Computed values

amorphous HfO$_2$ surface with an OH density of 6.7 nm⁻², reaction Mo(cht)(CO)3 → Mo(cht)(CO)2* + CO (Mo(cht)(CO)3 = tricarbonyl(cycloheptatriene)molybdenum), surface cell area 1.19 nm² | r2SCAN+rVV10 (remark: one patch of a glass that a learned potential made) | length of the Mo-O bond created by the reaction, measured in the product: 2.24 angstrom
pristine TiN(100), reaction [C4H9S]* + AlHMe2 → Me* + [C4H9S]AlHMe (AlHMe2 = hydridodimethylaluminium) at a full inhibitor layer of butanethiol (bound by BuSH → C4H9S* + ½ H2; 5.6 per nm²), surface cell area 1.78 nm² | rev-vdW-DF2//r2SCAN+rVV10 (remark: not checked against measurements; in the adsorbed product the ligand only bridges to the surface; other bonds change too; the reference layer relaxed to a lower form) | reaction energy from the separated reactants to the adsorbed products: 0.35 eV